We ran r2SCAN on ZrAuSn2 (#123) and found that its Fermi-level density of states g(EF) in the presence of SOC is 0.48 per eV per atom.
We ran r2SCAN on ordered Hf0.75Ti0.25Sb0.5As0.5 (#156) and found that its Fermi-level density of states g(EF) in the presence of SOC is 0.28 per eV per atom.
We ran r2SCAN on Li3CePa2Se6 (#12) and found that its Fermi-level density of states g(EF) in the presence of SOC is 0.40 per eV per atom.
We ran r2SCAN on CaAu2Ga5 (#71) and found that its Fermi-level density of states g(EF) in the presence of SOC is 0.32 per eV per atom.
We ran r2SCAN on Mg6AuGa (#139) and found that its Fermi-level density of states g(EF) in the presence of SOC is 0.34 per eV per atom.
We ran r2SCAN on Mn2FeAuN (#123) and found that its Fermi-level density of states g(EF) in the presence of SOC is 0.32 per eV per atom.
We ran r2SCAN on YCoSn2 (#63) and found that its Fermi-level density of states g(EF) in the presence of SOC is 0.40 per eV per atom.
We ran r2SCAN on Y4GeTeS2 (#10) and found that its Fermi-level density of states g(EF) in the presence of SOC is 0.32 per eV per atom.